{"formula": "monoclinic ZrO2", "sg": "P21/c", "case": "oxygen divacancy (V(O)–V(O)), charge -1, spin 1/2, on the O site with 4 Zr at a mean 2.21 Å and the O site with 4 Zr at a mean 2.21 Å, about Ci symmetry, nucleus: Zr with 5 O at 2.06 to 2.26 Å, with the most spin, mean of 2 alike", "xc": "HSE06", "remark": "not checked against measurements; the sign means little, as η is near 1", "quadrupolar coupling constant of ⁹¹Zr [MHz]": -23.9, "quadrupolar asymmetry parameter η_Q": 0.91}
{"formula": "HfZrO4", "sg": "Pc", "case": "vacancy of Hf next to a vacancy of O, polar orthorhombic phase, Hf and Zr in alternate (001) planes, charge -3, spin 1/2, on the O site with 2 Hf and 1 Zr at a mean 2.11 Å, about C1 symmetry, nucleus: Zr with 7 O at 2.04 to 2.28 Å, 3.55 Å from the atom with the most spin", "xc": "r2SCAN on HSE06 geometries", "remark": "not checked against measurements", "quadrupolar coupling constant of ⁹¹Zr [MHz]": 22.0}